[r2SCAN] SrAs2O6 (P63/mcm), (10-11) surface, 3.9 Å film: ionization energy = 8.09 eV
[r2SCAN] AgCu4 (P4/nmm), (101) slab, t_film = 10.7 Å (remark: doubtful: this method may have relaxed the cell to another structure than the given one): electronic density of states near the Fermi level (within about 0.2 eV) = 0.290 states/eV per atom